formula	space group	method	result
AgBiSeS	P63mc	r²SCAN+rVV10	zz component of the Ag electric-field-gradient tensor in its principal axis system -6.22 ×10²¹ V/m²; η_Q(Ag) 0.00; zz component of the Bi electric-field-gradient tensor in its principal axis system -0.114 ×10²¹ V/m²; η_Q(Bi) 0.00; absolute value of the nuclear quadrupole coupling constant of bismuth 1.16 MHz; highest Bi NQR frequency 0.194 MHz
TmPdGa	Pnma	DFT-r2SCAN	absolute value of the nuclear quadrupole coupling constant of gallium 33.2 MHz; highest Ga NQR frequency 16.7 MHz
intermetallic Ti4Pd3Cu4	Immm	DFT-r2SCAN	average Bader volume of Ti 10.3 Å3; average Bader volume of Pd 19.0 Å3; average Bader volume of Cu 14.3 Å3
LaRhAsF	P4/nmm	DFT-r2SCAN	shortest Rh–As bond length 2.48 angstrom; shortest La–F bond length 2.59 angstrom
intermetallic Hf3Pd12Cu	P4/mmm	DFT-r2SCAN	lightness in the CIE L*a*b* color space 81; CIE a* -2; yellowness (b*) -3; CIELAB chroma C* 4
Ba2AgCuTe2F2	P-4m2	DFT-r2SCAN	electron band mass 0.36 m0
Hg3ZrSe2Br6	P-3m1	r²SCAN+rVV10	normalized first moment of the occupied Br 4p projected density of states about the VBM -1.64 eV
C12H12CoN4O4	C2/c	r²SCAN+rVV10	shortest N–H bond length 1.01 angstrom; shortest C–H bond length 1.08 angstrom; shortest C–O bond length 1.26 angstrom; shortest C–N bond length 1.35 angstrom; shortest Co–O bond length 2.11 angstrom